1T-HfS2 in P-3m1, K on Hf's site by hybrid DFT (HSE06) → closest potassium–sulfur distance, charge state +1 2.88 Å, distance of the K atom from the lattice site, charge +1 2.34 Å, closest potassium–sulfur distance, charge state -1 2.85 Å, distance of the K atom from the lattice site, charge -1 1.86 Å, closest potassium–sulfur distance, charge state -3 2.82 Å, distance of the K atom from the lattice site, charge -3 0.05 Å
NH2/NH-terminated β-Si3N4(0001) (6.0 and 6.0 nm⁻², respectively), reaction N-H* + LaCp3 → N-La(C5H5)2* + CpH (first ligand exchange), 1.50 nm² surface cell by HSE06-D3(BJ)//r²SCAN+rVV10 → calculated electronic gap of the thin slab model with its surface states prior to the reaction step 4.14 eV, position of the slab's highest filled level on the vacuum scale prior to the reaction step -4.87 eV, E_LUMO of the slab vs. vacuum (before the step) -0.73 eV, calculated thin-slab band gap including surface states after the reaction and removal of any gaseous product 4.25 eV, slab HOMO energy vs. vacuum after reaction (any gas-phase product removed) -5.48 eV, lowest unoccupied energy level of the product slab with respect to vacuum, without any gaseous by-product -1.23 eV
indium gallium zinc oxide (ZnInGaO4) in R3m, no. 160, sulfur on the oxygen site (S_O), RTA at 300 K, 1×10²⁰ cm⁻³ neutral defects on Ga1Zn3-coordinated oxygen sites of the ordered structure by HSE06 (partly with r²SCAN force constants) + T-matrix and Boltzmann transport (remark: the same calculation in r2SCAN missed its lab check; the real, disordered material conducts heat much less well) → phonon mean free path ℓ at which the normalised accumulated κ is 50% 210 nm
rutile stannic oxide, nickel on the tin site (Ni_Sn), charge -2, spin 1, about D2h symmetry, nucleus: Ni with 6 O at 2.08 to 2.09 Å, part of the defect and with the most spin by PBEsol on HSE06 geometries (remark: transition-metal guests' couplings missed their lab check; not a gapped ground state in this method; much of the isotropic part may be the PAW potential's error; the orbital term is left out, and may be large) → isotropic component of the nickel-61 hyperfine tensor 67.3 MHz